Simulation summary

barium aluminum silver oxide (Ba2AlAgO4) [P4/mmm]
functional: DFT (r2SCAN)
computed lowest direct bandgap: 2.398 eV

calcium iron rhodium phosphide (CaFeRhP2) [I-4m2]
functional: PBEsol+DMFT
computed energy gap: 0.0 eV

L12 titanium trialuminide [Pm-3m], -3% [110] uniaxial strain
functional: hybrid DFT (HSE06)
volume: 15 Å3/atom

yttrium scandium oxide (YScO4) [Cm], ε_biax = +0.5% in the (001) plane
functional: DD-r2SCANH
computed lowest direct bandgap: 6.343 eV

cadmium mercury zinc selenide (Cd2HgZn2Se5) [R3m]
functional: hybrid DFT (HSE06)
computed energy gap: 1.1 eV

molybdenum tantalum tin sulfide (MoTaSnS6) [Cm]
functional: r2SCAN+rVV10
formation energy per atom: -0.9 eV per atom

SrAg2SeTe [P3m1], ε_biax = +3% in the (10-10) plane
functional: hybrid DFT (HSE06)
computed lowest direct bandgap: 1.006 eV
energy relative to the unstrained structure: 10.90 meV/atom
half-trace of the in-plane stress tensor (compression negative): 2.072 GPa

intermetallic VRhAuZn [I-4m2]
functional: DFT-PBEsol
volume: 14 Å3/atom